Computed values

According to DFT-LDA, CsNa2TaS4 (I-42m, tetragonal) (remark: doubtful) has a harmonic mean of the directional hole effective masses of 1.678 m0.
At the r2SCAN meta-GGA level, Ga3Al2P4Sb (R3m, rhombohedral) shows a harmonic mean of the directional hole effective masses of 0.222 m0.
According to DFT (PBEsol), CsRbBr2F2 (I4mm, tetragonal) (remark: doubtful) has a harmonic mean of the directional hole effective masses of 2.433 m0.
At the r2SCAN meta-GGA level, Sr2PdPtH8 (C2/m) shows a harmonic mean of the directional hole effective masses of 0.856 m0.
At the r2SCAN meta-GGA level, Sc2C3N6 (C2/m) shows a harmonic mean of the directional hole effective masses of 1.216 m0, a G_VRH of 58.23 GPa, a VRH Young's modulus of 151.4 GPa, a ν_VRH of 0.300 and a polycrystalline P-wave velocity of 8.400 km s⁻¹.
At the DFT-LDA level, NaAgZnSnS4 (I-4, tetragonal) (remark: doubtful) shows a harmonic mean of the directional hole effective masses of 0.456 m0.
At the SCAN level, LaHfBiO6 (P312) (remark: doubtful) shows a harmonic mean of the directional hole effective masses of 3.478 m0.
According to DFT-LDA, NaCaAsO4 (I-4) (remark: doubtful) has a harmonic mean of the directional hole effective masses of 6.589 m0.
At the vdW-DF-cx level, ordered AlP0.2Sb0.8 (I-4, tetragonal) shows a harmonic mean of the directional hole effective masses of 0.230 m0.
At the DFT (PBEsol) level, BaMgH2O2At2 (Cm, monoclinic) shows a harmonic mean of the directional hole effective masses of 0.841 m0, a G_VRH of 6.65 GPa, a VRH Young's modulus of 18.19 GPa, a ν_VRH of 0.368 and a polycrystalline P-wave velocity of 2.409 km s⁻¹.
At the r²SCAN+SOC level, Ba2Sr2Ti2Se5S3 (P1, triclinic) (remark: doubtful) shows a harmonic mean of the directional hole effective masses of 1.227 m0.
At the r2SCAN meta-GGA level, KLi4CuO2Se (P4/mmm, tetragonal) shows a harmonic mean of the directional hole effective masses of 0.655 m0.
According to DFT (PBEsol), SbInO3 (Pna21, orthorhombic) has a harmonic mean of the directional hole effective masses of 1.573 m0, a G_VRH of 31.29 GPa, a VRH Young's modulus of 84.67 GPa, a ν_VRH of 0.353 and a polycrystalline P-wave velocity of 4.470 km s⁻¹.
At the mTASK level, ZnCd2O3 (Cmc21, orthorhombic) shows a harmonic mean of the directional hole effective masses of 0.552 m0.
At the LDA (VWN) level, BaHfF6 (R-3m, rhombohedral) (remark: doubtful) shows a harmonic mean of the directional hole effective masses of 3.671 m0.
At the r2SCAN meta-GGA level, BGa3Al4N8 (P3m1) shows a harmonic mean of the directional hole effective masses of 0.724 m0.
At the r2SCAN meta-GGA level, RbAlSe2 (I4/mcm, tetragonal) (remark: doubtful) shows a harmonic mean of the directional hole effective masses of 0.741 m0.
According to AM05, Mg2Si2GeO8 (C2) has a harmonic mean of the directional hole effective masses of 2.889 m0.
At the DFT (PBEsol) level, Ra4SbP3H4 (R3m) shows a harmonic mean of the directional hole effective masses of 0.261 m0, a G_VRH of 15.42 GPa, a VRH Young's modulus of 39.46 GPa, a C11 of 56.84 GPa and a C12 of 20.63 GPa.
At the r2SCAN meta-GGA level, BaMgS2 (Cmcm, orthorhombic) shows a harmonic mean of the directional hole effective masses of 0.778 m0.
According to DFT (PBEsol), Ba3SSe2 (C2/c, monoclinic) has a harmonic mean of the directional hole effective masses of 0.492 m0, a G_VRH of 23.73 GPa, a VRH Young's modulus of 59.92 GPa, a ν_VRH of 0.263 and a polycrystalline P-wave velocity of 3.876 km s⁻¹.
At the DFT (PBEsol) level, MgCd2Zn2S5 (Imm2, orthorhombic) shows a harmonic mean of the directional hole effective masses of 0.452 m0, a G_VRH of 22.55 GPa, a VRH Young's modulus of 60.80 GPa, a ν_VRH of 0.348 and a polycrystalline P-wave velocity of 4.868 km s⁻¹.
According to PBEsol+U, CdY4Se7 (Cm, monoclinic) has a harmonic mean of the directional hole effective masses of 0.518 m0.
According to r²SCAN+rVV10+SOC, MgAu2SiSe4 (Pmn21, orthorhombic) (remark: doubtful) has a harmonic mean of the directional hole effective masses of 0.588 m0.
According to r2SCAN meta-GGA, AgBiF4 (P4/mmm, tetragonal) (remark: doubtful) has a harmonic mean of the directional hole effective masses of 5.490 m0.
At the DFT-LDA level, Na4AuBr2Cl (P2/m, monoclinic) shows a harmonic mean of the directional hole effective masses of 0.632 m0.
According to r²SCAN+D3(BJ), Hf2SnS4Se2 (Cm) has a harmonic mean of the directional hole effective masses of 0.969 m0.
At the DFT-LDA level, Tl2HSCl (P4mm, tetragonal) shows a harmonic mean of the directional hole effective masses of 0.231 m0.
At the SCAN level, Cs2PtP2 (Cmcm, orthorhombic) (remark: doubtful) shows a harmonic mean of the directional hole effective masses of 0.687 m0.
At the HSE06 hybrid DFT level, YCuOTe (P4/nmm) (remark: doubtful) shows a harmonic mean of the directional hole effective masses of 0.431 m0.
According to EV93, Li2In2STe3 (C2, monoclinic) has a harmonic mean of the directional hole effective masses of 0.473 m0.
According to DFT (PBEsol), K2AcLuSe4 (P2/m, monoclinic) has a harmonic mean of the directional hole effective masses of 0.470 m0, a G_VRH of 21.86 GPa, a VRH Young's modulus of 54.53 GPa, a ν_VRH of 0.247 and a polycrystalline P-wave velocity of 3.457 km s⁻¹.